Compound, Symmetry, Case, Theory, Result, observed
SnSiGe2, "P3m1, No. 156", 6 GPa, DFT (r2SCAN), a-axis lattice constant 3.998 angstrom; cell parameter along the c axis 6.668 angstrom; density ρ 5.254 g/cc; average nearest-neighbor distance 2.436 angstrom; shortest Ge–neighbor distance in the first coordination shell 2.406 angstrom; d_max from Ge to its first coordination shell 2.518 angstrom, -
MgCdSi2P4, I-4, -, hybrid DFT (HSE06), a-axis lattice constant 5.699 angstrom; cell parameter along the c axis 10.35 angstrom; density ρ 3.129 g/cc; average nearest-neighbor distance 2.328 angstrom; shortest P–neighbor distance in the first coordination shell 2.252 angstrom; d_max from P to its first coordination shell 2.574 angstrom, -
Zn2BeMnO4, "I-42m, No. 121", uniaxial [110] strain of -2.4%, hybrid DFT (HSE06), a-axis lattice constant 4.430 angstrom; cell parameter along the c axis 8.637 angstrom; density ρ 5.070 g/cc; average nearest-neighbor distance 1.786 angstrom; shortest Zn–neighbor distance in the first coordination shell 1.971 angstrom; d_max from Zn to its first coordination shell 1.971 angstrom, -
VCs2I3F, "Immm, No. 71", -, hybrid DFT (HSE06), a-axis lattice constant 4.306 angstrom; b-axis lattice constant 6.169 angstrom; cell parameter along the c axis 19.80 angstrom; density ρ 4.522 g/cc; average nearest-neighbor distance 2.952 angstrom; shortest V–neighbor distance in the first coordination shell 2.153 angstrom, -
GaPtSi, "P4/nmm, No. 129", -, DFT (r2SCAN), a-axis lattice constant 4.100 angstrom; cell parameter along the c axis 5.931 angstrom; density ρ 9.755 g/cc; average nearest-neighbor distance 2.503 angstrom, -
AlGa3N3P, "P3m1, No. 156", -, DFT (r2SCAN), a-axis lattice constant 3.329 angstrom; cell parameter along the c axis 11.04 angstrom; density ρ 4.847 g/cc; average nearest-neighbor distance 1.975 angstrom, -
ZrHfSe3Te, "P3m1, No. 156", biaxially strained by +1% in the (0001) plane, r²SCAN+rVV10, a-axis lattice constant 3.859 angstrom; cell parameter along the c axis 12.64 angstrom; density ρ 6.461 g/cc; average nearest-neighbor distance 2.723 angstrom; shortest Se–neighbor distance in the first coordination shell 2.666 angstrom; d_max from Se to its first coordination shell 2.708 angstrom, -
T′-phase CuLa2O4, -, biaxially strained by +1% in the (001) plane, DFT (r2SCAN), a-axis lattice constant 4.031 angstrom; cell parameter along the c axis 12.54 angstrom; density ρ 6.604 g/cc; average nearest-neighbor distance 2.225 angstrom; shortest Cu–neighbor distance in the first coordination shell 2.016 angstrom; d_max from Cu to its first coordination shell 2.016 angstrom, "unstrained CuLa2O4 (Cmce): density 7.03 g/cm³ (single crystal, annealed in N2); unstrained CuLa2O4 (tetragonal, I4/mmm): a = 3.814, c = 13.15 Å (tetragonal approximation of orthorhombic structure)"
Zr2HfNbSe8, C2/m, +1% biaxial strain in the (100) plane, r²SCAN+rVV10, a-axis lattice constant 12.44 angstrom; b-axis lattice constant 7.475 angstrom; cell parameter along the c axis 8.997 angstrom; density ρ 6.050 g/cc; average nearest-neighbor distance 2.643 angstrom; shortest Nb–neighbor distance in the first coordination shell 2.623 angstrom, -
TiHf2S6, "P-3m1, No. 164", biaxially strained by -2% in the (0001) plane, HSE06+D3, a-axis lattice constant 3.478 angstrom; cell parameter along the c axis 17.99 angstrom; density ρ 5.263 g/cc; average nearest-neighbor distance 2.477 angstrom; shortest Ti–neighbor distance in the first coordination shell 2.428 angstrom; d_max from Ti to its first coordination shell 2.428 angstrom, -
NiSiO3, R-3, -, hybrid DFT (HSE06), a-axis lattice constant 4.702 angstrom; cell parameter along the c axis 13.62 angstrom; density ρ 5.149 g/cc; average nearest-neighbor distance 1.808 angstrom; shortest Si–neighbor distance in the first coordination shell 1.759 angstrom; d_max from Si to its first coordination shell 1.815 angstrom, -
ScNaSe2, "R3m, No. 160", -, DFT (r2SCAN), a-axis lattice constant 3.904 angstrom; cell parameter along the c axis 21.25 angstrom; density ρ 4.013 g/cc; average nearest-neighbor distance 2.788 angstrom; average distance d_avg from Na to the 6 nearest atoms 3.024 angstrom, -